DFT results

amorphous HfO2 with 6.7 OH per nm², surface Hf atom (bonded to 5 O, and to O and Cl of the adsorbate; 3.0 Å below the adsorbate-free surface's top heavy atom) beside reacted SOCl2 (split into ClO2S (with O from the slab, on Hf) and Cl (on Hf)), coverage 0.84 per nm² | r²SCAN ΔSCF on r²SCAN+rVV10 geometries (remark: its lab check passed, but had no case like this; one small patch, and a learned potential made the glass; its calibration, in a metal, may not carry over; other products may be lower; less sure for a transition metal in a compound) | BE(Hf 4f7/2) relative to E<sub>vac</sub> of the surface prior to adsorption (single-line experimental calibration): 21.09 eV